monoclinic VSeTe (#12) by GGA-PBEsol → average volume per atom 22.2 A^3/atom
tetragonal CeSnO4 (#123), superlattice with 1/1 periodicity by GGA-PBEsol → calculated VBM–CBM gap 0.60 eV
monoclinic LaScTa2O8 (#5), -1% biaxial strain parallel to (100) by r2SCAN meta-GGA → average volume per atom 12.3 A^3/atom
rhombohedral ordered InP0.5As0.5 (#160), +2% biaxial strain parallel to (0001) by PBEsol+D3 → energy difference ΔE with respect to the unstrained lattice 8.096 meV atom⁻¹, average in-plane normal stress (+ tensile, − compressive) 2.346 GPa
hexagonal ScAlSi (#189) by PET-OMAD-S (machine-learned potential) (remark: without LO-TO splitting) → maximum zone-center phonon frequency (no LO-TO splitting) 352 cm⁻¹
cubic PtRuAl2 (#225), at the lattice parameters of PtNiAl2 by r2SCAN meta-GGA → N(E) within ~0.2 eV of EF 0.256 states/eV per atom, average Fermi velocity 4.995 10⁵ m/s
tetragonal LaTi2Ga2 (#139) by r2SCAN meta-GGA → calculated VBM–CBM gap 0.00 eV
Ga3AlPAs3 (Pmm2) by GGA-PBEsol (remark: without LO-TO splitting) → maximum zone-center phonon frequency (no LO-TO splitting) 412 cm⁻¹